Simulation summary

Crystal	Space group	System	Method	Ballistic conductance per area (across the (001) plane) [×10¹⁵ S/m²]	Ballistic conductance per area (across the (100) plane) [×10¹⁵ S/m²]	Ballistic conductance per area (across the (110) plane) [×10¹⁵ S/m²]	Ballistic conductance per area (across the (101) plane) [×10¹⁵ S/m²]	Ballistic conductance per area (across the (111) plane) [×10¹⁵ S/m²]
Li2Sn5	P4/mbm, No. 127	structure optimized with r2SCAN	HSE06	0.658	0.708	0.646	0.686	0.711